Simulation summary

Zn2Ge2AsP3 [C2], at 600 K | r2SCAN meta-GGA | phononic part of the thermal conductivity for heat flow along the crystallographic a axis 12 W m⁻¹ K⁻¹ | lattice thermal conductivity κl in the b direction 12 W m⁻¹ K⁻¹ | c-axis phonon thermal conductivity kph 13 W m⁻¹ K⁻¹